First-principles data

DFT-r2SCAN run on PbPtO2 (Imma, no. 74) finished: minimum Pt–O interatomic distance = 2.04 angstrom, minimum Pb–O interatomic distance = 2.38 angstrom
DFT-r2SCAN run on La2Rh4InSb3 (P-4m2) finished: mean Bader atomic volume of lanthanum = 22.4 Å³, mean Bader atomic volume of rhodium = 21.4 Å³, mean Bader atomic volume of indium = 18.8 Å³, mean Bader atomic volume of antimony = 22.6 Å³
DFT-r2SCAN run on Zr6Cu5Al (Immm) finished: atomic volume = 17.7 Å3/atom
r²SCAN+rVV10 shifted to the HSE06 gap run on RbK2Au3P2 (R-3m, no. 166) finished: n(0) = 2.86, optical permittivity ε_opt = 8.18, real part of the complex refractive index at 589 nm = 3.77, zero-frequency electronic birefringence Δn(0) = 0.371, birefringence value (Δn) at λ = 589 nm = 1.157, absorption threshold for vertical transitions at α = 1 μm⁻¹ = 1.69 eV
DFT-r2SCAN run on Ir2InGa2 (P4/mbm, no. 127) finished: ρλ along the worst axis = 24.0 ×10⁻¹⁶ Ω m²
DFT-r2SCAN run on Mo6FeNi3N2 (P21, no. 4) finished: atomic volume = 12.2 Å3/atom
DFT-r2SCAN run on Eu5V3O7S6 (Pmmn, no. 59) finished: Im ε_inter at ħω = 3 eV = 6.5, Im ε_inter at ħω = 5 eV = 4.6
DFT-r2SCAN run on Ag2HfS3 (C2/m) finished: avg. Bader charge (Ag) = 0.52 e, avg. Bader charge (Hf) = 2.28 e, avg. Bader charge (S) = -1.11 e
DFT-r2SCAN run on YCu3 (Pmmn) finished: shortest Cu–Cu bond length = 2.48 angstrom, minimum Y–Cu interatomic distance = 2.95 angstrom
DFT-r2SCAN run on CaAuScSe3 (P21/m, no. 11) finished: solar absorptance α_s (opaque) = 69 %, T_lum (film thickness 10 nm) = 51 %, spectral width of the hyperbolic regime = 0.00 eV, average interband dielectric loss factor ε″ over the 800–2500 nm band = 2.2
DFT-r2SCAN run on Hf3CuAl3Ge2 (P-62m, no. 189) finished: rigidity modulus = 74.6 GPa, Young's modulus of elasticity = 189 GPa, negative ratio of transverse to axial strain = 0.27, crystal density = 9.18 g/cm3, bulk modulus = 136 GPa, universal anisotropy = 0.29
r²SCAN+rVV10 run on Rb5NaAs2 (P63/mmc, no. 194) finished: calculated band gap = 0.19 eV
r²SCAN+rVV10 run on AuPaCl6 (P-1) finished: minimum Au–Cl interatomic distance = 2.30 angstrom, minimum Pa–Cl interatomic distance = 2.51 angstrom
r²SCAN+rVV10 run on Ga2SnBi2 (I4/mmm, no. 139) finished: DOS at E_F = 0.44 per eV per atom
DFT-r2SCAN run on TiZnGaAl (Pmmm, no. 47) finished: magnitude of the Zn quadrupole coupling constant = 12.8 MHz, highest nuclear quadrupole resonance frequency of zinc = 3.67 MHz, Ga-site V_zz = 7.06 ×10²¹ V/m², η of the EFG at Ga = 0.06, magnitude of the Ga quadrupole coupling constant = 29.2 MHz, highest nuclear quadrupole resonance frequency of gallium = 14.6 MHz
r²SCAN+rVV10 run on KTlPu2Br8 (P2/m) finished: formation energy relative to the convex hull = 88 meV/atom, cohesive energy = 3.60 eV/atom, crystal density = 5.08 g/cm3, DFT+SOC formation energy = -1.689 eV/atom
r²SCAN+U run on AgCrP2O7 (P21/c, no. 14) finished: Ag 4d electron count per atom (filled states) = 9.9, centre of gravity of the occupied Ag 4d states with respect to the top of the valence band = -1.01 eV, Cr 3d electron count per atom (filled states) = 4.0, centre of gravity of the occupied Cr 3d states with respect to the top of the valence band = -2.52 eV, P 3p electron count per atom (filled states) = 1.1, centre of gravity of the occupied P 3p states with respect to the top of the valence band = -6.33 eV
DFT-HSE06 run on LaMgInSe3 (Cmcm) finished: calculated band gap = 2.20 eV
DFT-r2SCAN run on Ba2Ag3In5 (Ibam, no. 72) finished: In 5p electron count per atom (filled states) = 2.4, occupied In 5p band centre relative to E_F = -2.27 eV
DFT-r2SCAN run on Sc3As2P (P-3m1) finished: formation energy = -1.62 eV/atom
r²SCAN+rVV10 run on C14H10O2N2Br2 (P-1, no. 2) finished: N 2p electron count per atom (filled states) = 3.3, centre of gravity of the occupied N 2p states with respect to the top of the valence band = -4.65 eV, Br 4p electron count per atom (filled states) = 5.0, centre of gravity of the occupied Br 4p states with respect to the top of the valence band = -2.93 eV
r²SCAN+rVV10 run on LiBaUTe3 (Cmcm, no. 63) finished: magnetic moment per atom = 0.50 μB per atom
DFT-r2SCAN run on Pt2AgIn (P4/mmm, no. 123) finished: mean Bader atomic volume of platinum = 18.9 Å³, mean Bader atomic volume of silver = 14.9 Å³, mean Bader atomic volume of indium = 13.9 Å³
r²SCAN+U run on ZnCr2VO6 (P1, no. 1) finished: magnetic moment per atom = 0.70 μB per atom